Cu(111) (clean surface), reaction Ta(NMe2)5 → C10H29N5Ta* + H* (by C-H scission; Ta(NMe2)5 = pentakis(dimethylamido)tantalum), 0.88 nm² of surface per supercell | RPBE//r2SCAN+rVV10 (remark: not checked against measurements) | ΔE_r for forming the adsorbed products from the non-interacting reactants 1.58 eV
reaction Rh(CH2CHCHCH2)(Cp)* + O* → Rh(Cp)* + CH2CHCHCH2O* on Rh(211) | rev-vdW-DF2 (remark: this method puts whole depositions too far uphill) | reaction energy with each species adsorbed separately -0.62 eV
loss of one H atom from adsorbed CHCHC(CHC)CHCH to the Ni(111) surface, leaving CHCHC(CHC)CHC* and H* | optB88-vdW//rev-vdW-DF2 (remark: not checked against measurements) | reaction energy with each species adsorbed separately -0.01 eV
a-HfO2 with an OH site density of 6.7 sites/nm², reaction O-H* + Hf(MeCp)2Me(OMe) → O-Hf(MeCp)2(OMe)* + CH4 (Hf(MeCp)2Me(OMe) = methoxo(methyl)bis(methylcyclopentadienyl)hafnium) at a full inhibitor layer of butanethiol (bound by BuSH + OH* → C4H9S* + H2O; 3.3 per nm²), 1.19 nm² of surface per supercell | optB88-vdW//r2SCAN+rVV10 (remark: not checked against measurements; a surface atom is drawn up, over an unknown barrier; one patch of a glass that a learned potential made; the separated products may be too high) | E(separated products) − E(separated reactants) -0.70 eV
CO2_ad → CO_ad + O_ad on δ-Ni2Si (100) (Ni-terminated, axes b < a < c) | RPBE//rev-vdW-DF2 (remark: not checked against measurements) | reaction energy with each species adsorbed separately -0.97 eV
a-Al2O3 with an OH site density of 7.2 sites/nm², reaction SiH3(nBu) → SiH2(nBu)* + H* (SiH3(nBu) = butylsilane), 1.11 nm² of surface per supercell | HSE06-D3(BJ)//r2SCAN+rVV10 (remark: not checked against measurements; one patch of a glass that a learned potential made; the product is barely a minimum; the slab has a lower form) | ΔE_r for forming the adsorbed products from the non-interacting reactants 0.03 eV
reaction Ru(EtCp)2* + O* → Ru(cyclo[C(CHCH3)CHCHCHCH])(EtCp)* + OH* on Ru(0001) | optB88-vdW//rev-vdW-DF2 (remark: this method puts whole depositions too far uphill) | reaction energy with each species adsorbed separately -1.15 eV
bare TiN(100), reaction SiMe3(NEt2) → C7H18NSi* + H* (by C-H scission, with the H going to the surface's N; SiMe3(NEt2) = (diethylamino)trimethylsilane), 1.16 nm² cell | optB88-vdW//r2SCAN+rVV10 (remark: not checked against measurements) | ΔE_r for forming the adsorbed products from the non-interacting reactants 0.03 eV
W(110) (clean surface), reaction MoCl5 → MoCl4* + Cl* at a full inhibitor layer of 1,3-dimethylimidazol-2-ylidene (bound by IMe → C5H7N2* + ½ H2; 3.4 per nm²), 1.48 nm² of surface per supercell | rev-vdW-DF2//r2SCAN+rVV10 (remark: not checked against measurements; the inhibitors move aside, over an unknown barrier) | ΔE_r for forming the adsorbed products from the non-interacting reactants -3.09 eV
surface reaction AlBr_ad → Al_ad + Br_ad on the Al termination of Al3Ta(110) | optB88-vdW//rev-vdW-DF2 (remark: this method puts whole depositions too far uphill; the surface itself rearranges) | reaction energy with each species adsorbed separately -0.28 eV
loss of one Br atom from adsorbed MoOBr4 to the Mo(321) surface, leaving MoOBr3* and Br* | RPBE//rev-vdW-DF2 (remark: this method puts whole depositions too far uphill) | reaction energy with each species adsorbed separately -2.42 eV
bond-breaking step that turns adsorbed CH3N into adsorbed CH3 plus nitrogen adatom on Al/Co-terminated CoAl(110) | optB88-vdW//rev-vdW-DF2 (remark: not checked against measurements) | reaction energy with each species adsorbed separately 0.06 eV